Calculated properties

r2SCAN+rVV10 gives the etch step (*Ge)GeI3 → *GeI + GeI2(g) (GeI2 leaving; once the site has reacted with 2 HI) on Ge(100)-(2×1):H with one H per dimer atom (1.28 nm² slab model) (remark: its k-points omit Γ, so the gap may be too wide; may include the relief of strain in an etched pit) an E$_{HOMO}$ − E$_{vac}$ of the slab (after the step, any gaseous product desorbed) of -5.13 eV and a lowest unoccupied energy level of the slab relative to vacuum after the reaction step and removal of any gaseous product of -3.66 eV. r2SCAN+rVV10 gives the etch step CF3I(g) → CF3 (on 1 O) + I (on 1 Al), with the surface's O-Al and O-Al formed (CF3I breaking its C-I bond) on clean α-Al$_2$O$_3$(0001) surface (1.37 nm² slab model) a vacuum-aligned HOMO level of the starting slab of -6.70 eV, a LUMO level of the slab before the etch step (E$_{vac}$ = 0) of -1.34 eV and a change in outward dipole moment per cell from the initial surface to the adsorbed products of -0.91 e Å. r2SCAN+rVV10 predicts that the reaction N-H* + SiH(NMe2)3 → N-SiH(NMe2)2* + HNMe2 (first ligand exchange) on (101)-oriented alpha-cristobalite SiO$_2$ with a surface concentration of 4.9 NH$_2$/nm2 (lateral cell size 1.63 nm²) (remark: the surface is metastable, as it has a lower form) has an energy of the slab's highest occupied state with respect to vacuum after reaction and desorption of any gaseous byproduct of -5.00 eV, a slab LUMO energy relative to vacuum after the reaction step (any gaseous product removed) of -0.56 eV and a net change over the step in the simulation cell's out-of-plane dipole (positive outwards, initial surface to final surface, any gas-phase product removed) of -0.06 e Å. r2SCAN+rVV10 gives the etch step H(g) → H (on the site's neighbour Ge), with the surface's Ge-Ge parted (the first reaction of H• near the Ge-Ge back bond of (*Ge)(*Si)GeH2; once the site has reacted with 1 H2) on H/Si$_{0.5}$Ge$_{0.5}$(100)-(2×1) at a coverage of one H on each dimer atom (near the site: one Ge that starts bonded to Si at 2.39, Ge at 2.43, Ge at 2.44 and Ge at 2.45 Å, 1.22 nm² cell) (remark: its k-points omit Γ, so the gap may be too wide; one random arrangement of the alloy) a vacuum-aligned HOMO level of the starting slab of -5.07 eV and a LUMO level of the slab before the etch step (E$_{vac}$ = 0) of -3.31 eV. r2SCAN+rVV10 gives the reaction O-H* + O-SiH2(NEt2)* → (O)2SiH2* + HNEt2 (later ligand exchange; following O-H* + SiH2(NEt2)2 → O-SiH2(NEt2)* + HNEt2; the grafted Si is bonded to one O of the surface) on hydroxylated monoclinic HfO2(001), with 7.6 bridging OH per nm² (1.06 nm² cell) a vacuum-referenced highest occupied level of the unreacted slab of -5.69 eV, a vacuum-aligned lowest empty level of the slab before the surface reaction of -1.93 eV, an energy of the slab's highest occupied state with respect to vacuum after reaction and desorption of any gaseous byproduct of -6.86 eV and a slab LUMO energy relative to vacuum after the reaction step (any gaseous product removed) of -2.42 eV. r2SCAN+rVV10 predicts that the reaction O-Sn(OMe)3* + H2O → O-Sn(OH)(OMe)2* + MeOH (co-reactant's ligand exchange; following O-H* + Sn(OMe)4 → O-Sn(OMe)3* + MeOH; the grafted Sn is bonded to one O and one OH of the surface) on hydroxylated rutile SnO2(110), with 4.7 terminal OH and 4.7 bridging OH per nm² (lateral cell size 1.29 nm²) (remark: sensitive to the slab's thickness; the starting surface has a lower form) has an energy of the slab's highest occupied state with respect to vacuum after reaction and desorption of any gaseous byproduct of -6.39 eV, a slab LUMO energy relative to vacuum after the reaction step (any gaseous product removed) of -5.30 eV and a net change over the step in the simulation cell's out-of-plane dipole (positive outwards, initial surface to final surface, any gas-phase product removed) of -0.05 e Å. r2SCAN+rVV10 gives the etch step (*Si)(*SiH)2Si(CH3) + HF(g) → (*Si)(*SiH)SiF(CH3) + *SiH2 (HF breaking the Si-Si chain bond) on H-terminated Si(110) (one H per surface Si atom) (1.25 nm² slab model) (remark: its k-points omit Γ, so the gap may be too wide) a vacuum-aligned HOMO level of the starting slab of -5.19 eV and a LUMO level of the slab before the etch step (E$_{vac}$ = 0) of -3.11 eV. r2SCAN+rVV10 predicts that the reaction N-H* + Sn(tBu)(NMe2)3 → N-Sn(tBu)(NMe2)2* + HNMe2 (first ligand exchange) on β-Si3N4(0001) with 6.0 NH2 and 6.0 NH per nm² (1.50 nm² cell) has an energy of the slab's highest occupied state with respect to vacuum after reaction and desorption of any gaseous byproduct of -4.22 eV, a slab LUMO energy relative to vacuum after the reaction step (any gaseous product removed) of -0.63 eV and a net change over the step in the simulation cell's out-of-plane dipole (positive outwards, initial surface to final surface, any gas-phase product removed) of 0.01 e Å. r2SCAN+rVV10 gives the etch step NF3(g) → F (on 1 Zn) + F (on 2 Zn) + NF (on 1 O), with the surface's Zn-O formed, and Zn-O parted (NF3 breaking its N-F bond) on bare wurtzite ZnO(10-10) (1.34 nm² cell) a vacuum-aligned HOMO level of the starting slab of -5.91 eV, a LUMO level of the slab before the etch step (E$_{vac}$ = 0) of -4.68 eV and a change in outward dipole moment per cell from the initial surface to the transition state of 0.03 e Å. r2SCAN+rVV10 gives the etch step *YF2 + *O + HF(g) + HF(g) → *YF2-F + *O-H + HF(g) (HF splitting its H-F bond over YF2 and O, with a second HF as the proton's relay) on bixbyite-structure Y$_2$O$_3$(111) after fluorination, 9.3 F·nm⁻² (site Y initially bonded to O at 2.20, 2.22, 2.28, 2.33 Å and F at 2.29, 2.38 Å, 1.94 nm² cell) (remark: one edge is a state of the slab's back; the surface has many forms, and lower ones may exist) a vacuum-aligned HOMO level of the starting slab of -5.62 eV, a LUMO level of the slab before the etch step (E$_{vac}$ = 0) of -2.05 eV, an E$_{HOMO}$ − E$_{vac}$ of the slab (after the step, any gaseous product desorbed) of -5.94 eV and a lowest unoccupied energy level of the slab relative to vacuum after the reaction step and removal of any gaseous product of -2.38 eV. r2SCAN+rVV10 predicts that the etch step (*N)(*O)2Si(NH2) + H2O(g) → (*O)2Si(NH2)(OH) + *NH (H2O breaking the Si-N back bond) on a-Si$_2$N$_2$O (1.7 NH$_2$ nm⁻², 3.4 OH nm⁻², 3.4 NH nm⁻²) (Si site with initial bond lengths Si-O 1.63, 1.64 Å and Si-N 1.71, 1.72 Å, breaking the 1.72 Å bond, 1.18 nm² cell) (remark: one patch of a glass that a learned potential made; one site of one small amorphous model; the surface is metastable, as it has a lower form) has a vacuum-aligned HOMO level of the starting slab of -5.58 eV and a LUMO level of the slab before the etch step (E$_{vac}$ = 0) of -1.15 eV. r2SCAN+rVV10 predicts that the reaction CH3* + H* → CH2* + H2(g) (elimination from an adsorbed fragment; the group's H leaves with the other site's H) at two bonded surface atoms (Si-CH3 and C-H) on otherwise H-covered 4H-SiC(11-20) (1.07 nm² cell) (remark: its k-points omit Γ, so the gap may be too wide; the path's product lies well above the lowest) has an energy of the slab's highest occupied state with respect to vacuum after reaction and desorption of any gaseous byproduct of -5.43 eV and a slab LUMO energy relative to vacuum after the reaction step (any gaseous product removed) of -3.64 eV. r2SCAN+rVV10 gives a neutral Sn atom on Al's site in clean AlN(11-20) slab (lateral cell size 1.07 nm²) (remark: its k-points omit Γ, so the gap may be too wide; the reference has a trapped carrier, so it depends on that one's depth) a highest occupied level of the slab with Sn in the top atomic layer, relative to vacuum of -5.22 eV, a vacuum-aligned LUMO of the slab with tin in the top atomic layer of -3.95 eV, a slab HOMO level with Sn in the first subsurface atomic layer, relative to vacuum of -3.45 eV and a lowest unoccupied level of the slab with Sn in the second atomic layer, relative to vacuum of -2.65 eV. r2SCAN+rVV10 gives the reaction F* + H* → HF(g) (recombinative desorption) at two neighbouring top atoms (C-F and C-H) on diamond(111) that is otherwise H-covered (lateral cell size 0.88 nm²) (remark: a structure isn't fully relaxed; its k-points omit Γ, so the gap may be too wide) an energy of the slab's highest occupied state with respect to vacuum after reaction and desorption of any gaseous byproduct of -3.99 eV and a slab LUMO energy relative to vacuum after the reaction step (any gaseous product removed) of -1.89 eV. r2SCAN+rVV10 gives the reaction Sn(NMe2)4 → Sn(NMe2)3* + NMe2* (dissociative adsorption) on clean monoclinic ZrO$_2$(-111) (lateral cell size 1.33 nm²) a vacuum-referenced highest occupied level of the unreacted slab of -6.88 eV, a vacuum-aligned lowest empty level of the slab before the surface reaction of -2.72 eV and a change in outward dipole moment per cell from the initial surface to the transition state of 0.61 e Å. r2SCAN+rVV10 gives the etch step *Ga + *NH2 + HCl(g) → *Ga-Cl + NH3(g) (HCl turning NH2 into NH3) on GaN(10-10) facet whose top Ga atoms each carry one NH$_2$ and whose top N atoms each carry one H (0.99 nm² slab model) a vacuum-aligned HOMO level of the starting slab of -5.09 eV, a LUMO level of the slab before the etch step (E$_{vac}$ = 0) of -2.53 eV, an E$_{HOMO}$ − E$_{vac}$ of the slab (after the step, any gaseous product desorbed) of -5.49 eV and a lowest unoccupied energy level of the slab relative to vacuum after the reaction step and removal of any gaseous product of -2.91 eV. r2SCAN+rVV10 predicts that the reaction N2H4 → NHNH2* + H* (dissociative adsorption) on clean anatase TiO$_2$(101) (lateral cell size 1.16 nm²) has a vacuum-referenced highest occupied level of the unreacted slab of -7.86 eV, a vacuum-aligned lowest empty level of the slab before the surface reaction of -4.97 eV and a change in outward dipole moment per cell from the initial surface to the transition state of 0.73 e Å. r2SCAN+rVV10 predicts that the etch step *InF4 + HCl(g) → *InF4-Cl + H (on 1 F) (HCl splitting its H-Cl bond) on bixbyite-structure In$_2$O$_3$(111) after fluorination, 10.1 F·nm⁻² (1.78 nm² slab model) (remark: one edge is a state of the slab's back; the surface has many forms, and lower ones may exist) has a vacuum-aligned HOMO level of the starting slab of -7.67 eV and a LUMO level of the slab before the etch step (E$_{vac}$ = 0) of -6.16 eV.